Formula  Symmetry  Functional  Electronic density of states near the Fermi level (within about 0.2 eV) [states/eV per atom]
Cu₂CaSi₂  I4/mmm  PBE  0.301